Computed values

HSEsol run on rubidium gold gallium chloride (Rb2AuGaCl6) [Fm-3m] finished: calculated band gap = 0.55 eV
PBE run on B1 K3 P2 [R-3c] finished: calculated band gap = 1.83 eV